KRaYB₆O₁₂ (R3, no. 146) was studied in DFT-HSE06, where its computed smallest valence-to-conduction band separation at the same k-point equals 6.95 eV, its bandgap calculated with spin–orbit coupling (SOC) equals 6.85 eV and its computed spin-orbit-corrected direct band-gap energy equals 6.95 eV.
Ag₅Bi₂F₁₂ (C2/m, no. 12) was studied in DFT-HSE06, where its computed smallest valence-to-conduction band separation at the same k-point equals 1.42 eV and its bandgap calculated with spin–orbit coupling (SOC) equals 1.35 eV.
C8H7N3O4 (P-1) was studied in DFT-HSE06, where its computed smallest valence-to-conduction band separation at the same k-point equals 3.41 eV and its bandgap calculated with spin–orbit coupling (SOC) equals 3.39 eV.
CuCmOS (P4/nmm) was studied in DFT-HSE06, where its computed smallest valence-to-conduction band separation at the same k-point equals 2.57 eV and its bandgap calculated with spin–orbit coupling (SOC) equals 2.54 eV.
Within DFT-HSE06, In₃UBr₇ (P1, no. 1) is found to have a computed smallest valence-to-conduction band separation at the same k-point of 2.00 eV.
Within DFT-HSE06, KNaTlF₅ (C2/c, no. 15) is found to have a computed smallest valence-to-conduction band separation at the same k-point of 5.26 eV, a bandgap calculated with spin–orbit coupling (SOC) of 5.14 eV and a computed spin-orbit-corrected direct band-gap energy of 5.23 eV.
yttrium trifluoride (P6₃/m, no. 176) was studied in GW (G0W0@r²SCAN), where its computed smallest valence-to-conduction band separation at the same k-point equals 12.74 eV, its VBM quasiparticle weight Z equals 0.81, its quasiparticle renormalization factor Z at the CBM equals 0.89, its bandgap calculated with spin–orbit coupling (SOC) equals 12.56 eV and its computed spin-orbit-corrected direct band-gap energy equals 12.71 eV.
Within DFT-HSE06, Rb₂MgMnCl₆ (R3̄m, no. 166) is found to have a computed smallest valence-to-conduction band separation at the same k-point of 5.30 eV.